Computed values

At the DFT-PBEsol level, MoCdInF₆ (space group #149) shows a volume of 18 Å³/atom.
According to HLE17, SrZrF6 (space group Fm-3m) (remark: doubtful) has a mean electron effective mass of 6.75 m_e.